## Cd<sub>4</sub>BeSe<sub>5</sub> in I-4
DFT-r2SCAN results
refractive indices for light polarised (across c): 2.520
refractive indices for light polarised (along c): 2.531

## C3S in P6<sub>3</sub>mc
DFT-r2SCAN results
refractive indices for light polarised (across c): 1.733
refractive indices for light polarised (along c): 1.737
observed: Ca3SiO5 (hatrurite, R3m): refractive index = 1.718 (at 589 nm, along c); Ca3SiO5 (phase not stated): refractive index = 1.724 (at 589 nm, in the basal plane)

## bismuth zinc oxyborate in Pba2
DFT-r2SCAN results
refractive indices for light polarised (along a): 2.100
refractive indices for light polarised (along b): 2.031
refractive indices for light polarised (along c): 2.068

## Bi2Se2S in R3m
DFT-r2SCAN results
refractive indices for light polarised (across c): 4.053
refractive indices for light polarised (along c): 3.131

## SrTiSi<sub>3</sub>O<sub>9</sub> in P-6c2
DFT-r2SCAN results
refractive indices for light polarised (across c): 1.736
refractive indices for light polarised (along c): 1.801

## tetragonal yttrium digermanate
DFT-r2SCAN results
refractive indices for light polarised (across c): 1.873
refractive indices for light polarised (along c): 1.859
observed: refractive index = 1.84

## KTbGeS<sub>4</sub> in P2<sub>1</sub>
DFT-r2SCAN results
refractive indices for light polarised (at θ = 3° from z and φ = 0° from x): 1.955
refractive indices for light polarised (along b): 2.196
refractive indices for light polarised (at θ = 87° from z and φ = 180° from x): 2.250

## Sc2(SeO3)3·3H2O in R3c
DFT-r2SCAN results
refractive indices for light polarised (across c): 1.712
refractive indices for light polarised (along c): 1.757

## BiTiNbO<sub>6</sub> in P1
DFT-r2SCAN results
refractive indices for light polarised (at θ = 67° from z and φ = −51° from x): 2.284
refractive indices for light polarised (at θ = 26° from z and φ = 97° from x): 2.341
refractive indices for light polarised (at θ = 78° from z and φ = −146° from x): 2.398

## LaCoTeO<sub>6</sub> in P312
DFT-r2SCAN results
refractive indices for light polarised (across c): 2.167
refractive indices for light polarised (along c): 1.985

## ordered Mg<sub>0.5</sub>Zn<sub>0.5</sub>Se in Pmn2<sub>1</sub>
r2SCAN and r2SCAN+rVV10 results
refractive indices for light polarised (along a): 2.280
refractive indices for light polarised (along b): 2.254
refractive indices for light polarised (along c): 2.296

## ordered Cd<sub>0.5</sub>Zn<sub>0.5</sub>Te<sub>0.25</sub>Se<sub>0.75</sub> in C2
DFT-r2SCAN results
refractive indices for light polarised (along a): 2.602
refractive indices for light polarised (along b): 2.622
refractive indices for light polarised (at θ = 1° from z and φ = 0° from x): 2.632

## PtP<sub>2</sub>S<sub>6</sub> in C2
r2SCAN and r2SCAN+rVV10 results
refractive indices for light polarised (at θ = 1° from z and φ = 0° from x): 2.285
refractive indices for light polarised (at θ = 89° from z and φ = 180° from x): 3.158
refractive indices for light polarised (along b): 3.173

## CaAu2F12 in C2
DFT-r2SCAN results
refractive indices for light polarised (at θ = 67° from z and φ = 0° from x): 1.615
refractive indices for light polarised (along b): 1.619
refractive indices for light polarised (at θ = 23° from z and φ = 180° from x): 1.629

## Ca<sub>2</sub>TiO(PO<sub>4</sub>)<sub>2</sub> in Cc
DFT-r2SCAN results
refractive indices for light polarised (along b): 1.840
refractive indices for light polarised (at θ = 52° from z and φ = 180° from x): 1.849
refractive indices for light polarised (at θ = 38° from z and φ = 0° from x): 1.924

## Zn<sub>2</sub>AuGaTe<sub>4</sub> in I-42m
r2SCAN and r2SCAN+rVV10 results
refractive indices for light polarised (across c): 3.235
refractive indices for light polarised (along c): 3.189